Calculations on diffusion of the interstitial N along the Σ11 (113)[1-10] symmetric tilt grain boundary in fluorite NiSi2 with r2SCAN meta-GGA (remark: not checked against measurements; some host atoms leave their sites in the lowest form) yield a segregation energy referenced to the identical defect in bulk NiSi2 (negative values favor segregation) of -1.83 eV.